Computed values

Task: estimate the N12 result for rhombohedral HfLi3CuZn [R3m].
Answer: cell volume per atom 14 Å³/atom

Q: What does rVV10 give for hexagonal Hf3ZrMo2N6 [P-6m2]?
A: The density of states within about 0.4 eV of the Fermi energy is 0.557 states/eV per atom.

Task: estimate the r²SCAN result for InGa4As4Sb [Imm2].
Answer: calculated direct band gap 0.297 eV

Q: What does r²SCAN+D3(BJ) give for monoclinic ordered BeTe0.75S0.25 [Pm]?
A: The cell volume per atom is 22 Å³/atom.

Task: estimate the PBEsol+DMFT result for orthorhombic Hf2NiSi2 [Immm].
Answer: max. long-lived d moment (PM state) 0.052 μB, maximum equal-time d-shell moment 1.009 μB and ratio of the quasiparticle effective mass to the band mass 1.079

Task: estimate the PET-OMat-S (machine-learned potential) result for rhombohedral V4Pt [R-3m].
Answer: bulk elastic modulus 202 GPa

Task: estimate the GLLB-SC result for LiSe [P-1].
Answer: calculated direct band gap 1.877 eV

Task: estimate the MACE-MPA-0+D3(BJ) (machine-learned potential) result for orthorhombic HOF [P2_12_12_1] (at 3 GPa) (remark: doubtful: it relaxed to a cell whose proportions differ from the given one's by over 8%).
Answer: cell volume per atom 9 Å³/atom

Q: What does HSE06 give for tetragonal BaMgSiSn2 [I-4m2] (remark: without LO-TO splitting)?
A: The highest-frequency Γ mode without LO–TO splitting is 241 1/cm.

Q: What does r²SCAN+D4 give for orthorhombic Hg3ZnSeTe3 [Pmm2] (+0.8% biaxial strain in the (001) plane)?
A: The strain energy is 0.548 meV per atom and the mean biaxial stress (tension positive) is 0.335 GPa.

Task: estimate the DD-r²SCANH result for tetragonal Tl2SCl4IBr [I4mm].
Answer: calculated direct band gap 3.099 eV

Q: What does r²SCAN give for orthorhombic Sc4NS3 [Cmmm]?
A: The ΔH_f is -2.1 eV/atom.

Q: What does HSE06 give for zinc-blende CdTe [F-43m] (at 1 GPa)?
A: The calculated direct band gap is 1.609 eV.
Experimentally, CdTe (sphalerite, F-43m) at ambient pressure has a band gap of 1.5 eV (at Γ).

Q: What does r²SCAN give for rhombohedral B4N2PAs [R3m] (+1.6% uniaxial strain along [11-20])?
A: The cell volume per atom is 9 Å³/atom.

Q: What does DSH give for monoclinic Cs2K3NaH4F2 [C2]?
A: The calculated direct band gap is 6.353 eV.

Task: estimate the r²SCAN result for tetragonal V4NbB4 [I4/m].
Answer: density of states within about 0.2 eV of the Fermi energy 0.470 states/eV per atom